Simulation summary

compound  space group  system  functional  remark  heat of formation [eV/atom]  experimental value
ScTa  P3̄m1, #164  -  PBE+D3(BJ)-ATM+SOC  -  0.20  -
AuAg₂Sn  P6̄m2, #187  -  r2SCAN meta-GGA  doubtful: it includes the strain energy of another functional's geometry  0.18  -
MnFePdNi  P3m1  -  MACE-MPA-0 (machine-learned potential)  -  0.07  -
YGa₂N₃  P3̄m1, #164  -  r2SCAN meta-GGA  -  -0.63  -
TiSiC₂  P3m1, #156  P3m1-type order, 38% pairs of dissimilar atoms  GGA-PBEsol  doubtful: it includes the strain energy of another functional's geometry  -0.11  -
HfZrTiS₆  P3m1, #156  -  MACE-MPA-0 (machine-learned potential)  -  -1.21  -
In₇AlAs₃Sb₅  P3m1, #156  -  GGA-PBE  doubtful: it includes the strain energy of another functional's geometry  -0.14  -
PbSiC₂  P3m1, #156  -  PET-MAD-S 1.6 (machine-learned potential)  -  0.84  -
KAuC₂N₂  R3̄, #148  -  SevenNet-0 (machine-learned potential)  -  -0.18  -
GaAl₂As₂P  P3m1, #156  -  DFT-LDA  -  -0.48  -
FeCo₂Se₄  C2/m, #12  -  GGA-PBE  -  -0.27  -
WNbSe4  P-6m2  -  PBE+D3(BJ)  -  -0.69  -
cubic perovskite yttrium orthoaluminate  -  -  DFT-LDA  -  -3.61  YAlO3 (perovskite, Pnma): formation enthalpy = -1813.4 kJ/mol (298 K)
HfTa3CN3  Amm2  -  r2SCAN meta-GGA  -  -1.18  -
Li2SrHfGe2  P-62m  -  PET-MAD-S 1.6+D3(BJ) (machine-learned potential)  -  -0.57  -
Sn₂Mo₂S₇Se  Pm, #6  -  SevenNet-l3i5 (machine-learned potential)  doubtful: it includes the strain energy of another functional's geometry  -0.29  -